Q: What does transition-state theory on RPBE with r²SCAN+rVV10's prefactor give for a single Ru adatom on Cu(111) with Ga in a quarter of its top layer (remark: not checked against measurements; the added element's arrangement is assumed; the prefactor is assumed, and may be tenfold off)?
A: The per-path rate constant for adatom exchange with a surface atom at 25 °C is 39000 s⁻¹, the per-path rate constant for adatom exchange with a surface atom at 100 °C is 1.4e+06 s⁻¹, the per-path rate constant for adatom exchange with a surface atom at 250 °C is 8.1e+07 s⁻¹ and the per-path rate constant for adatom exchange with a surface atom at 400 °C is 7.7e+08 s⁻¹.

Task: estimate the transition-state theory on r²SCAN+rVV10 with PBEsol's prefactor result for an W adatom on W(211) (remark: this method missed its lab check on barriers; the program warned about an electronic state; the slab's magnetism may be an artefact; the prefactor is assumed, and may be tenfold off).
Answer: per-path rate constant for adatom exchange with a surface atom at 25 °C 5.5e-21 s⁻¹, per-path rate constant for adatom exchange with a surface atom at 100 °C 1.9e-14 s⁻¹, per-path rate constant for adatom exchange with a surface atom at 250 °C 5.6e-07 s⁻¹ and per-path rate constant for adatom exchange with a surface atom at 400 °C 0.0077 s⁻¹